Computed values

| crystal | symmetry | case | functional | remark | result |
|---|---|---|---|---|---|
| cleavage of the ZrCl3–GeH3 bond in gas-phase Zr(GeH3)Cl3 | - | - | B2GP-PLYP-D3(BJ)//ωB97X-D3(BJ) | not checked against measurements | bond dissociation energy at 0 K 2.48 eV |
| tetragonal ZrSiO4 | I41/amd | Vac_Si defect, in its lowest form at each charge | DD-r2SCAN | a doubtful state; not checked against measurements | transition level above valence band (-1/-4) 3.64 eV; pressure coefficient of the transition level's height above the valence band (-1/-4) 21 meV/GPa; pressure coefficient of the transition level's depth below the conduction band (-1/-4) 6 meV/GPa |
| polar orthorhombic (Pca21) Hf0.5Zr0.5O2 with Al on 6.25% of the cation sites, Y on 6.25% of the cation sites and compensating vacancies on 3.12% of the O sites | - | stress-free, one quasi-random Hf14Zr14Al2Y2O62 cell | DFT-HSE06 | not checked against measurements | calculated band gap (counting any defect levels) 5.2 eV |
| amorphous Si3N4 surface with 4.3 NH2 and 4.3 NH groups per nm² | - | N atom (bonded to 2 C and Zr; one of 3 alike) of intact adsorbed Zr(NMe2)4, coverage 0.86 per nm² | r2SCAN ΔSCF on r2SCAN+rVV10 geometries | its lab check passed, but had no case like this; one small patch, and a learned potential made the glass; the surface is metastable, as it has a lower form; partly dissociated, with a bond stretched by over 18%; a bond of the surface opens | core-level N 1s binding energy (from the vacuum level of the adsorbate-free surface, calibrated to one measured line) 402.21 eV; core-level N 1s binding-energy shift (relative to the substrate's own line) 1.19 eV; initial-state part of the N 1s shift (relative to the substrate's own line) 0.98 eV; final-state (screening) part of the N 1s shift (relative to the substrate's own line) 0.21 eV |
| cubic TaC | Fm-3m | Ru diffusing by the vacancy mechanism, on Ta's site, paired with a vacancy of Ta, rich limits set by the pure elements or spontaneous vacancies, ignoring other compounds | DFT-r2SCAN | this method missed its lab check; diffusion in real samples may be far faster | activation energy of diffusion with equilibrium vacancies (Ta-rich) 7.11 eV; activation energy of diffusion with equilibrium vacancies (C-rich) 6.48 eV |
| amorphous oxide of In and Zn in the atomic ratio 1:3 | - | O atom (neighbours In at 2.11 Å (which has 5 O), Zn at 2.12 Å (4 O), In at 2.17 Å (5 O), In at 2.20 Å (6 O); 2.89 Å from the defect) at an O vacancy (charge +1; the missing O was bonded to 2 In and 2 Zn; nearest metals In at 2.0 Å, Zn at 2.4 Å, In at 2.5 Å, Zn at 2.7 Å and Zn at 2.8 Å) | LAK on r2SCAN geometries | not checked against measurements; a learned potential made the glass; it may ionize in a larger cell; this form is never the stable one in HSE06 | isotropic ¹⁷O hyperfine coupling -65.4 MHz; principal ¹⁷O hyperfine value (smallest in size) -55.7 MHz; principal ¹⁷O hyperfine value (middle in size) -55.9 MHz; principal ¹⁷O hyperfine value (largest in size) -84.7 MHz |
| gaseous WCl2(OH) | - | name: dichloro(hydroxo)tungsten | B2GP-PLYP-D3(BJ)//ωB97X-D3(BJ) | not checked against measurements; a ground state's spin is unsure | adiabatic ionization energy 7.58 eV; adiabatic electron affinity 1.30 eV; anion vertical detachment energy 1.41 eV |
| gas-phase electron-impact dissociative ionization TiCl4(NH3) + e⁻ → Cl⁺ + TiCl3(NH3) + 2e⁻ | - | - | r2SCAN-D4//ωB97X-D3(BJ) | not checked against measurements | thermochemical threshold energy at 0 K 16.67 eV |
| Ta4N5 | I4/m | Ag on N's site, the lowest of the inequivalent sites, rich limits set by the pure elements or spontaneous vacancies, ignoring other compounds | RPBE on r2SCAN geometries | not checked against measurements | solution energy (Ta-rich, Ag from bulk Ag) 2.93 eV; solution energy (N-rich, Ag from bulk Ag) 4.35 eV |
| single gas-phase pair of neutral B and Ne atoms | - | lowest electronic state found | scalar-relativistic r2SCAN | - | highest occupied orbital energy (1.2 Å apart) -3.45 eV; highest occupied orbital energy (1.3 Å apart) -3.65 eV; highest occupied orbital energy (1.4 Å apart) -3.79 eV; highest occupied orbital energy (1.5 Å apart) -3.90 eV; highest occupied orbital energy (1.6 Å apart) -3.99 eV; highest occupied orbital energy (1.8 Å apart) -4.14 eV |
| a-InGaZnO (In:Ga:Zn = 1:2:1) | - | O atom (neighbours Ga at 1.86 Å (which has 5 O), Zn at 1.95 Å (4 O), In at 2.08 Å (5 O); 3.62 Å from the defect) at an O vacancy holding one H (charge -1; as H on metal; the missing O was bonded to 1 In, 2 Ga and 1 Zn; nearest metals Zn at 1.8 Å, In at 2.2 Å, Ga at 2.4 Å, Ga at 3.1 Å and Zn at 3.4 Å) | LAK ΔSCF on r2SCAN geometries | not checked against measurements; a learned potential made the glass; it may ionize in a larger cell; metals trap two of the electrons, and in HSE06 such forms are almost never as stable as charge +1; without the cell's charged background, about 0.2 eV higher per unit of positive charge | core-level O 1s binding-energy shift (relative to its element's mean in the defect-free film) -0.79 eV |
| corundum (Al2O3) | - | H_i–H_i center, charge +2 | DFT-r2SCAN | such values missed their lab check, which had only other elements | initial-state Al 2p binding-energy shift from the perfect crystal (one atom 1.5 Å from the defect's centre) 1.10 eV; initial-state Al 2p binding-energy shift from the perfect crystal (one atom 2.6 Å from the defect's centre) 0.95 eV; initial-state Al 2p binding-energy shift from the perfect crystal (one atom 3.0 Å from the defect's centre) 0.82 eV; initial-state Al 2p binding-energy shift from the perfect crystal (one atom 3.5 Å from the defect's centre) 0.54 eV; initial-state Al 2p binding-energy shift from the perfect crystal (one atom 3.6 Å from the defect's centre) 0.55 eV; initial-state Al 2p binding-energy shift from the perfect crystal (one atom 5.0 Å from the defect's centre) 0.81 eV |
| an O vacancy in a stack of monoclinic HfO2(010) between TiN(001) electrodes with 3.7 more O per nm² | - | 9.6 Å from the electrode's outer plane at interface 1, in the monoclinic HfO2, at a site bonded to 4 Hf, 9.4×10¹³ per cm² | DFT-r2SCAN | one site in one model; another charge is nearly as low | charge state at the electrode's Fermi level 1 e; number of Bader electrons that the electrode gains from the defect 0.57; shortest distance across the vacancy, Hf-Hf 3.53 Å |
| monoclinic HfO2 | - | C_i defect, net spin 1 μB at charge -3 and 0 μB at charge -4, in a metastable form at charge -3 | DFT-HSE06 | one charge is never the lowest (negative U); the same atoms are lower as another defect; the host also self-traps holes; such values missed their lab check | emission width at 0 K (hole capture at charge -4) 0.47 eV |
| a single Mo adatom at a close-packed step, with Si in every second site of its edge, of Mo(110) | - | - | transition-state theory on PBEsol with r2SCAN+rVV10's prefactor | the same calculation in r2SCAN+rVV10 missed its lab check on barriers; the adatom is metastable, as it's lower once it enters or rearranges the surface; the added element's arrangement is assumed; the prefactor is assumed, and may be tenfold off | rate per path of descending the step by exchange (25 °C) 17 s⁻¹; rate per path of descending the step by exchange (100 °C) 2900 s⁻¹; rate per path of descending the step by exchange (250 °C) 990000 s⁻¹; rate per path of descending the step by exchange (400 °C) 2.5e+07 s⁻¹ |
| gaseous SiF3(OAc)⁺ | - | doublet, cation of: (acetato)trifluorosilane | ωB97X-D3(BJ) | - | largest F-Si-O angle 148 degrees; O-Si-O angle 45 degrees |
| O vacancy with added N near the amorphous HfO2/amorphous InGa3Zn2O8 interface | - | 0.7 Å into the amorphous InGa3Zn2O8 from interface 1 | DFT-HSE06 | one site in one model | net spin moment (charge state -1) 0.00 μB; length of the N atom's shortest bond, to Ga (charge state -1) 1.884 Å; intrinsic atomic orbital (IAO) charge of the N atom (charge state -1) -1.18 e |
| gas-phase reaction HfCl3(acac) → HfCl3 + acac | - | acac: acetylacetonato | r2SCAN-D4//PBE0-D3(BJ) | not checked against measurements | bond dissociation enthalpy at 298 K 522.0 kJ/mol |
| bare Si(001)-2×1 surface | - | reaction SiHCl3(g) → SiCl3* + H* (dissociative adsorption) at the two atoms of one dimer (bare Ge and bare Ge), 2.36 nm² cell | r2SCAN+rVV10 | - | length of the new Si-Ge bond in the product 2.35 Å; length of the new H-Ge bond in the product 1.54 Å |
| low-density non-crystalline InGaZnO4 (mass density 4.75 g/cm³) | - | O atom (bonded to 2 In and 1 Ga; 2.40 Å from the defect) at interstitial H (charge -1; as H on metal; nearest metals Ga at 1.5 Å, In at 3.0 Å, Ga at 3.2 Å, Ga at 3.4 Å and Ga at 3.5 Å) | LAK on r2SCAN geometries | such values missed their lab check; a learned potential made the glass; usually not the lowest form at this charge | quadrupole coupling C_Q of ¹⁷O 3.22 MHz |
| gaseous FeBr2(CO)2 | - | name: dibromodicarbonyliron | ωB97M-V//ωB97X-D3(BJ) | - | ground-state spin multiplicity 5 |
| amorphous fluorinated silicon oxide (SiOF) with 7 at.% fluorine (simulation cell Si36F8O68) | - | reaction Si-F + HCl → Si-Cl + HF of one molecule with one Si-F bond, at one 1.57 Å bond picked as typical, with the attacked Si bonded to 1 F and 3 O, and the leaving F to 1 Si | r2SCAN on r2SCAN+rVV10 geometries | not checked against measurements; the glass is a bond-switching model | energy of the molecule beside the bond before it reacts (relative to the free gas and the empty glass) -0.16 eV |
| (2×2)-O_hcp/Ru(0001) at θ_O = 0.25 | - | N atom (in C6H18N3Ti; bonded to 2 C and Ti; one of 2 alike) of the adsorbed product of the step Ti(NMe2)4 → Ti(NMe2)3* + NMe2*, coverage 0.99 per nm² | RPBE ΔSCF on r2SCAN+rVV10 geometries | not checked against measurements; the product may have lower forms; the hole is probably overscreened in this small cell | core-level N 1s binding-energy shift (relative to N bonded to 2 C and Ti in gaseous Ti(NMe2)4, after adding the adsorbate-free surface's work function) -0.02 eV |
| amorphous oxide of In and Ga in the atomic ratio 2:1 | - | In atom (with a share of the trapped electrons; neighbours O at 2.17, 2.18 and 2.19 Å; nearest metal In at 2.90 Å; 3.46 Å from the defect) at interstitial H (charge -1; as a hydroxyl; nearest metals Ga at 2.4 Å, In at 2.6 Å, In at 2.6 Å, Ga at 2.8 Å and In at 2.9 Å) | DFT-r2SCAN | a learned potential made the glass; metals trap two of the electrons, and in HSE06 such forms are almost never as stable as charge +1 | gain of s electrons in the atom's sphere (relative to the same atom without the defect) 0.25 |
| hydroxylated m-ZrO2(-111) with 4.5 bridging OH/nm² | - | band of the umbrella of CH3 bonded to Si (3 modes per cell) at the reacting site after the step O-H* + SiMe3(NMe2) → O-SiMe3* + HNMe2, 1.3 nm² cell | DFT-PBEsol | not checked against measurements; the product may have lower forms | infrared intensity (per cell, field normal to the surface) 22 km/mol |
| the reaction C6H6* → CHCHCHCHCHCH* on Co(0001) | - | - | harmonic transition-state theory on rev-vdW-DF2 | this method missed its lab check on barriers | log10 of the forward rate constant in s⁻¹ (200 °C) 2.9; log10 of the forward rate constant in s⁻¹ (300 °C) 4.6; log10 of the forward rate constant in s⁻¹ (400 °C) 5.7; log10 of the backward rate constant in s⁻¹ (300 °C) 9.6; log10 of the reaction probability per collision from the gas (300 °C) 0.0 |
| Hf(NEtMe)4 adsorbed on 4H-SiC(0001), with one OH on each top Si atom | - | coverage 0.56 per nm², intact | r2SCAN+rVV10 | an idealized termination | shortest nonbonded distance from adsorbate H to surface O 2.41 Å; largest change in Hf-N bond length on adsorption 0.054 Å |
| MoO2Cl2 over hydroxylated h-La2O3(0001) (hexagonal, 10.0 OH per nm²) | - | coverage 0.83 per nm², intact | r2SCAN+rVV10 | not checked against measurements; partly dissociated, with a bond stretched by over 18%; one of several forms of this termination; the surface is metastable, as it has a lower form; a bond of the surface opens | adsorption energy (negative if bound) -3.17 eV |
| a-SiO2 with a surface OH coverage of 4.1 per nm² | - | reaction C4H12NOSi* + H* → C4H13NOSi at a full inhibitor layer of bis(dimethylamino)dimethylsilane (bound by SiMe2(NMe2)2 + H* → SiC4H12N* + C2H7N; 2.1 per nm²), 1.45 nm² cell | r2SCAN+rVV10 | one patch of a glass that a learned potential made; the slab has a lower form | H-O distance at the transition state (a bond that the reaction forms) 1.03 Å; O-Si distance at the transition state (a bond that the reaction forms) 2.05 Å; O-H distance at the transition state (a bond that the reaction breaks) 1.53 Å; O-Si distance at the transition state (a bond that the reaction breaks) 1.76 Å; lower bound on the transition state's imaginary frequency 238 cm-1; zero-point correction to the activation barrier -0.05 eV |
| the reaction CCCCC* → CCC* + C2* on Si-terminated NbSi2(10-12) | - | - | r2SCAN+rVV10//rev-vdW-DF2 | not checked against measurements; the surface itself rearranges | reaction energy (each species adsorbed separately) -0.41 eV |
| single gas-phase pair of neutral Pt and Pb atoms | - | lowest electronic state found | scalar-relativistic r2SCAN | - | energy of the next electron configuration found above the lowest (1.4 Å apart) 0.25 eV; energy of the next electron configuration found above the lowest (1.5 Å apart) 0.08 eV; energy of the next electron configuration found above the lowest (1.6 Å apart) 0.67 eV |
| Ti6Si2B | P-62m | r2SCAN structure | DFT-HSE06 | - | product ρλ of resistivity and mean free path (constant mean free path, along a) 46.9 ×10⁻¹⁶ Ω m²; product ρλ of resistivity and mean free path (constant mean free path, along c) 7.90 ×10⁻¹⁶ Ω m²; product ρλ of resistivity and mean free path (constant mean free path, from the conductivity's mean over directions) 17.7 ×10⁻¹⁶ Ω m² |